First-principles data

Compound  Symmetry  System  Theory  Result
PbCa₃F₈  P4/mmm  +5.4% [110]/[001] shear strain  GGA-PBE  mean distance to the nearest neighbour 2.383 Å; shortest distance from F to its first shell of neighbours 2.370 Å; longest distance from F to its first shell of neighbours 2.847 Å
SnInCu  P3m1  keeping the AgInSn lattice  GGA-PBE  mean distance to the nearest neighbour 2.835 Å; mean distance from the Cu site to its 12 nearest neighbours 3.113 Å
Ni₃Pd  Cmmm  -3.6% equibiaxial strain in (100), other strain components zero  GGA-PBEsol  mean distance to the nearest neighbour 2.464 Å; shortest distance from Pd to its first shell of neighbours 2.464 Å; longest distance from Pd to its first shell of neighbours 2.535 Å
Al₄MoTi  Amm2  +2% equibiaxial strain in (010), other strain components zero  GGA-PBEsol  mean distance to the nearest neighbour 2.688 Å; shortest distance from Al to its first shell of neighbours 2.668 Å; longest distance from Al to its first shell of neighbours 2.937 Å
WTa₃C₄  R-3m  uniaxially strained by +2% along [0001], zero transverse strain  GGA-PBEsol  mean distance to the nearest neighbour 2.216 Å; shortest distance from Ta to its first shell of neighbours 2.224 Å; longest distance from Ta to its first shell of neighbours 2.237 Å
CsH₂SbO₄  P2₁  keeping the CsH₂PO₄ lattice  GGA-PBE  mean distance to the nearest neighbour 1.475 Å
WNbSe₃Te  P3m1  uniaxially strained by +2% along [1-100], zero transverse strain  r2SCAN+D3(BJ)  mean distance to the nearest neighbour 2.601 Å; shortest distance from W to its first shell of neighbours 2.549 Å; longest distance from W to its first shell of neighbours 2.732 Å
Sn3Ge2  P4/mbm  +1% uniaxial strain along [110], other dimensions held  r²SCAN  mean distance to the nearest neighbour 3.010 Å; shortest distance from Ge to its first shell of neighbours 2.996 Å
NbYCS  R3m  keeping the ScNbCS lattice  r²SCAN  mean distance to the nearest neighbour 2.321 Å; mean distance from the Y site to its 3 nearest neighbours 2.375 Å
MnFe2  P-3m1  +1.5% biaxial strain in the (10-10) plane, other dimensions held  GGA-PBE  mean distance to the nearest neighbour 2.458 Å; shortest distance from Mn to its first shell of neighbours 2.458 Å; longest distance from Mn to its first shell of neighbours 2.484 Å
Zn₃K₂P₂Br₂  Ima2  +1.5% [001]/[100] shear strain  GGA-PBE  mean distance to the nearest neighbour 2.612 Å; shortest distance from K to its first shell of neighbours 3.405 Å; longest distance from K to its first shell of neighbours 4.367 Å
PdCo  Pm  +2.25% [001]/[010] shear strain  GGA-PBEsol  mean distance to the nearest neighbour 2.518 Å; shortest distance from Co to its first shell of neighbours 2.447 Å; longest distance from Co to its first shell of neighbours 2.805 Å
PtRu₇  Im-3m  keeping the Ru₇Co lattice  GGA-PBEsol  mean distance to the nearest neighbour 2.588 Å; mean distance from the Pt site to its 8 nearest neighbours 2.588 Å
AlGaAsSb  R3m  +1.6% equibiaxial strain in (0001), other strain components zero  GGA-PBE  mean distance to the nearest neighbour 2.566 Å; shortest distance from Sb to its first shell of neighbours 2.667 Å; longest distance from Sb to its first shell of neighbours 2.704 Å
AlGaP₂  Cm  +3% equibiaxial strain in (010), other strain components zero  GGA-PBE  mean distance to the nearest neighbour 2.417 Å; shortest distance from Ga to its first shell of neighbours 2.420 Å; longest distance from Ga to its first shell of neighbours 2.461 Å
PbO  -  nanosheet  GGA-PBEsol  mean distance to the nearest neighbour 2.226 Å; height between the outermost atoms 2.770 Å; lattice constant a 3.487 Å